Simulation summary

binary-encounter-Bethe (BEB) theory on Hartree-Fock orbitals with an ωB97M-V threshold run on gaseous BH(NH3), name: amminehydridoboron (remark: not checked against measurements; a ground state's spin is unsure) finished: electron-impact ionization rate coefficient (Maxwellian electrons, kT = 2 eV) = 1.5e-15 m³/s, electron-impact ionization rate coefficient (Maxwellian electrons, kT = 3 eV) = 6.2e-15 m³/s, electron-impact ionization rate coefficient (Maxwellian electrons, kT = 5 eV) = 2.2e-14 m³/s, electron-impact ionization rate coefficient (Maxwellian electrons, kT = 10 eV) = 7.1e-14 m³/s
rev-vdW-DF2 run on solid Zn2(C6H14NO)2(Et)2 (C6H14NO has SMILES CC([O-])CCN(C)C), molecular solid crystallizing in P-1, primitive cell containing 2 formula units (remark: the volume may be wrong, to judge by measurements) finished: mean Zn-O bond length = 2.012 Å, mean Zn-C bond length = 1.983 Å, mean Zn-N bond length = 2.230 Å, shortest intermolecular C-H contact = 2.64 Å, shortest intermolecular H-H contact = 2.21 Å, shortest intermolecular C-C contact = 3.40 Å
rev-vdW-DF2 run on atomic N adsorbed on N-terminated ε-TaN(10-11) finished: shortest bond from adsorbate N to surface Ta = 1.99 Å
ωB97M-V//ωB97X-D3(BJ) run on gaseous SnMe2Cl2, name: dichlorodimethyltin finished: change in the cation's energy on relaxing from the neutral's geometry = -0.64 eV
HSE06 run on CuAu-I ordered InGaAs2 (P-4m2), Cu on Ga's site, an ordered alloy, in its lowest form at each charge (remark: not checked against measurements) finished: change in formation energy at a hydrostatic volume change of -1.5% (charge -1, Fermi level at the valence band top) = -33 meV, change in formation energy at a hydrostatic volume change of +1.5% (charge -1, Fermi level at the valence band top) = 31 meV, change in formation energy at -2% biaxial strain in the (001) plane (charge -1, Fermi level at the valence band top) = 2 meV, change in formation energy at +2% biaxial strain in the (001) plane (charge -1, Fermi level at the valence band top) = -47 meV, change in formation energy at -1% strain under uniaxial stress along [100] of the tetragonal cell (charge -1, Fermi level at the valence band top) = -37 meV, change in formation energy at +1% strain under uniaxial stress along [100] of the tetragonal cell (charge -1, Fermi level at the valence band top) = -37 meV
r2SCAN run on polar Pca2₁ ZrO2 containing Lu on 6.25% of cation sites together with compensating O-site vacancies on 1.56% of O sites, (111) film, biaxial strain ε = +2%, one quasi-random cation arrangement in a Zr30Lu2O63 cell (remark: not checked against measurements) finished: mean static permittivity (at fixed strain) = 30.0, static permittivity normal to the film (at fixed strain) = 28.8, mean optical permittivity = 4.94, static permittivity along the long axis a (at fixed strain) = 22.5, static permittivity along b (at fixed strain) = 31.3, static permittivity along the polar axis c (at fixed strain) = 36.1
transition-state theory on r2SCAN+rVV10 run on clean W(110), HfCl4 adsorbed on a full inhibitor layer of dichlorodimethylsilane (bound by SiMe2Cl2 → SiC2H6* + 2 Cl*; 2.0 per nm²), supercell area 1.48 nm², p_gas = 10 Pa (remark: not checked against measurements; the inhibitors move aside, over an unknown barrier; with estimated vibrations) finished: log10 of the equilibrium fractional coverage by the intact molecule, ignoring reactions (250 °C) = -3.7
a collision-limit estimate on ωB97M-V//PBE0-D3(BJ) run on the gas-phase reaction Ru(C5Me5)2 → Ru(C5Me5) + C5Me5 (remark: not checked against measurements) finished: log10 of an upper bound on the high-pressure rate constant in s⁻¹ (200 °C) = -41.3, log10 of an upper bound on the high-pressure rate constant in s⁻¹ (300 °C) = -29.9, log10 of an upper bound on the high-pressure rate constant in s⁻¹ (400 °C) = -21.9
optB86b-vdW run on a 4-layer stack of H-MoTe2 in AbA BcB CbC AcA stacking, sites lettered from the bottom, anions in capitals (remark: not checked against measurements) finished: valence band maximum relative to the vacuum above = -4.908 eV, conduction band minimum relative to the vacuum above = -4.069 eV
r2SCAN+rVV10 run on Al2O3 (amorphous, 7.2 surface OH per nm²), surface O atom (bonded to H and Al, and to Al of the adsorbate; level with the adsorbate-free surface's top heavy atom) beside intact adsorbed Al(NMe2)3, surface coverage 0.90 nm⁻² (remark: one small patch, and a learned potential made the glass; the surface is metastable, as it has a lower form; at best metastable, as a reacted form is lower; a bond of the surface opens) finished: bond length O-H = 0.96 Å, bond length O-Al = 1.83 Å, bond length O-Al (to the adsorbate) = 1.87 Å
PBE0-D3(BJ)/SMD//B3LYP-D4 run on Si-O scission by HF with H3O⁺ (aqueous, HSQ cluster model SiH3-OSiH3), with 3 extra water molecules treated explicitly, 1 mol L⁻¹ preassembled etchant, via an associative pathway (remark: this method missed its lab check) finished: Gibbs energy barrier at 25 °C (largest rise from the reactants or any minimum reached first) = 55.3 kJ/mol, log10 of the Eyring rate per bond in s⁻¹ (25 °C, 1 mol/L of preassociated etchant) = 3.1
HSE06 ΔSCF on r2SCAN geometries run on amorphous In-Ga oxide (In:Ga = 1:2), In atom (with a share of the trapped electrons; neighbours O at 2.13, 2.24 and 2.28 Å; nearest metal In at 2.94 Å; 1.91 Å from the defect) at an O vacancy (charge 0; the missing O was bonded to 4 In; nearest metals In at 1.9 Å, In at 2.1 Å, In at 2.2 Å, Ga at 3.3 Å and In at 3.6 Å) (remark: not checked against measurements; a learned potential made the glass) finished: core-level In 3d binding-energy shift (relative to its element's mean in the defect-free film) = -0.02 eV
PBE0-D3(BJ)//ωB97X-D3(BJ) run on gas-phase dissociative ionization e⁻ + RhCp(CO)2 → Rh(CO)2 + Cp⁺ + 2 e⁻ (remark: not checked against measurements) finished: thermochemical threshold energy at 0 K = 11.93 eV
harmonic transition-state theory on rev-vdW-DF2 run on CH2CHCH2* → CH2CHCH* + H* on Mo(110) (remark: this method missed its lab check on barriers) finished: log10 of the forward rate constant in s⁻¹ (200 °C) = 9.2, log10 of the forward rate constant in s⁻¹ (300 °C) = 10.0, log10 of the forward rate constant in s⁻¹ (400 °C) = 10.6, log10 of the backward rate constant in s⁻¹ (300 °C, per site at unit coverages) = 6.0
r2SCAN+rVV10 run on Si(100)-(2×1):H with one H per dimer atom, reaction Si-H* + SiHCl3 → Si-Cl* + SiH2Cl2, 1.18 nm² of surface per supercell (remark: this method missed its lab check on barriers) finished: activation barrier (from the adsorbed state) = 1.57 eV, transition-state energy (relative to the separated reactants) = 1.27 eV
HSE06 run on InGaZnO4 (#10), N_i, ordered cations, spin moment of 2 μB in the +1 charge state and 1 μB in the 0 charge state, with the +1 state in a metastable geometry (remark: one charge is never the lowest (negative U)) finished: transition level above valence band (+1/0) = 1.84 eV, transition level below conduction band (+1/0) = 1.18 eV
r2SCAN+rVV10 run on hydroxylated MgO(111), with 13.1 bridging OH per nm², band of the rock of CH3 bonded to Si (mixed with the antisymmetric Si-C stretch of CH3 bonded to Si; the 3rd highest in wavenumber of 3 such; 2 modes per cell) at the reacting site after the step O-H* + SiMe3(NMe2) → O-SiMe3* + HNMe2, 0.9 nm² cell (remark: not checked against measurements; the product may have lower forms) finished: infrared intensity (per cell, field normal to the surface) = 0.0 km/mol
r2SCAN run on argutite (GeO2), N_O–V_O center, in the q = +1 charge state finished: Bader charge of O (mean over 3 atoms 3.7 Å from the defect's centre) = -1.29 e, Bader charge of O (one atom 5.1 Å from the defect's centre) = -1.31 e
RPBE ΔSCF on r2SCAN+rVV10 geometries run on clean Cu(111), C atom (in C5H5Mg; bonded to H, 2 C and Mg; one of 5 alike) of reacted MgCp2 (split into C5H5Mg (on Cu) and C5H5 (on Cu)), surface coverage 1.14 nm⁻² (remark: not checked against measurements; other products may be lower; a charge-transfer final state, so the main line may lie higher) finished: core-level C 1s binding-energy shift (relative to C bonded to H, 2 C and Mg in gaseous MgCp2, after adding the adsorbate-free surface's work function) = -0.73 eV
scalar-relativistic r2SCAN run on free pair of neutral beryllium and cadmium atoms, lowest state identified, negative values mean the cadmium end is negative finished: dipole moment (0.4 Å apart) = -0.85 D, dipole moment (0.45 Å apart) = -1.01 D, dipole moment (0.5 Å apart) = -1.24 D, dipole moment (0.6 Å apart) = -2.38 D, dipole moment (0.7 Å apart) = -2.51 D, dipole moment (0.8 Å apart) = -0.29 D
r2SCAN run on TiB2 (#191), silver diffusion by exchange with a vacancy, substitutional on the Ti site, paired with V_Ti (remark: this method missed its lab check; may not be converged with the cell's size) finished: activation energy of diffusion at a fixed vacancy concentration = 5.07 eV
PBE0-D3(BJ)/SMD//B3LYP-D4 run on HBr-induced splitting of InCl2(H2O)-PH2 (InP model cluster) at its In–P bond under aqueous conditions, microsolvated by 3 additional H2O, c(preassociated etchant) = 1 mol/L, entering ligand first adds to the metal center (remark: this method missed its lab check; the change with temperature is unreliable; the metal has fewer neighbors than in many solids, so may react far more easily than its film; the metal may hold too few waters; ωB97M-V's barriers on metals are below measured ones) finished: log10 of the Eyring rate per bond in s⁻¹ (80 °C, 1 mol/L of preassociated etchant) = 6.7
r2SCAN+rVV10 run on free-standing (011) slab of polar orthorhombic (Pca21) Hf0.5Zr0.5O2 with 8 cation layers, polar c axis, alternating Hf/Zr planes, F⁻ and H⁺ added to the positive and negative faces respectively, 1 of each per 37 Å² surface cell (remark: not checked against measurements) finished: mean bond length in cation layer 7 (counted from the polarization's positive face) = 2.146 Å, mean bond length in cation layer 8 (counted from the polarization's positive face) = 2.087 Å
HSE06 run on fluorine substituting for oxygen in amorphous Ga2O3, O site originally coordinated by three Ga at 1.82, 1.87 and 2.16 Å, Fermi level at the CBM, relative to ½F2 and ½O2 (remark: a learned potential made the glass; not checked against measurements; one site in one model) finished: formation energy (charge +1) = -0.01 eV, formation energy (charge -1) = 0.01 eV
r2SCAN+rVV10 run on hydroxylated monoclinic HfO2(-111), with 2.3 terminal OH and 2.3 bridging OH per nm², N atom (in C6H16HfN2; bonded to 2 C and Hf, and to Hf of the surface) of the adsorbed product of the step O-H* + O-Hf(NEtMe)3* → (O)2Hf(NEtMe)2* + HNEtMe (earlier: Hf(NEtMe)4 binds at O-H and loses NEtMe as HNEtMe), coverage 0.76 per nm² (remark: the product may have lower forms) finished: shortest bond length N-C = 1.47 Å, longest bond length N-C = 1.49 Å, bond length N-Hf = 2.23 Å, bond length N-Hf (to the surface) = 2.35 Å, height above the adsorbate-free surface's top heavy atom = 0.6 Å
ωB97M-V//ωB97X-V run on gaseous Mo(acac)2(OH)2, acac: acetylacetonate (remark: the singlet is spin-contaminated, so the true gap may be twice this) finished: energy of the singlet relative to the triplet = 36.9 kJ/mol
harmonic transition-state theory on rev-vdW-DF2 run on HCHO* → CH2* + O* on Ni(111) (remark: this method missed its lab check on barriers) finished: log10 of the forward rate constant in s⁻¹ (200 °C) = 5.0, log10 of the forward rate constant in s⁻¹ (300 °C) = 6.4, log10 of the forward rate constant in s⁻¹ (400 °C) = 7.4, log10 of the backward rate constant in s⁻¹ (300 °C, per site at unit coverages) = 1.1, log10 of the reaction probability per collision from the gas (300 °C) = -2.4
PW6B95-D3(BJ)//ωB97X-D3(BJ) run on protolytic elimination of HCl from NiCl2 + HCOOH to form Ni(HCOO)Cl in the gas phase (remark: the same calculation in ωB97M-V missed its lab check on activation energies; the saddle lies below the separated products) finished: activation enthalpy at 298 K (from separated reactants, triplet path) = -20.7 kJ/mol
LDA run on polar Pca2₁ Hf0.5Zr0.5O2 containing Ga on 6.25% of cation sites together with compensating O-site vacancies on 1.56% of O sites, in-plane cell vectors of the polar phase's (111) plane scaled by +2% biaxial strain, own orientation of lowest energy, one special quasi-random Hf15Zr15Ga2O63 cell (remark: not checked against measurements) finished: shortest edge of the pseudocubic cell = 5.016 Å, middle edge of the pseudocubic cell = 5.037 Å, longest edge of the pseudocubic cell = 5.234 Å
PBEsol + Boltzmann transport with a constant mean free path run on AgCd (Pm-3m), r2SCAN structure (remark: the same calculation in r2SCAN missed its lab check; the lattice has imaginary phonons at 295 K in one or more functionals; the mean Hall coefficient's sign depends on the scattering that is assumed) finished: ordinary weak-field Hall coefficient at 295 K (negative if electron-like) = 0.514 ×10⁻¹⁰ m³/C
r2SCAN run on Ir (Fm-3m), under a constant hydrostatic pressure of 8 GPa, in tension along [100], other stresses relaxed, stress and strain counted from the hydrostatic state (remark: past the first instability in r2SCAN) finished: true tensile stress (at 27.5% tensile strain) = 57.2 GPa, true tensile stress (at 30% tensile strain) = 56.5 GPa, true tensile stress (at 32.5% tensile strain) = 55.2 GPa
PBEsol on HSE06 geometries run on InP, O_P, charge 0, spin 1/2, about Td symmetry, nucleus: In with 4 P at 2.56 to 2.58 Å, 6.38 Å from the atom with the most spin, mean of 12 alike finished: net spin on the atom (in its Voronoi cell) = 0.008 electrons